1. BaAu2SnSe4 in I222, calculated at 300 K: r2SCAN+rVV10 cutoff frequency for 50% of the phonon heat transport in 100 nm grains 28 cm^-1, cutoff frequency for 90% of the phonon heat transport in 100 nm grains 74 cm^-1